At the SevenNet-0 (machine-learned potential) level, the La_Y defect in hexagonal N₂TaY (No. 194) (substitution level 1/8) shows a substitution energy E_sub of 1.06 eV.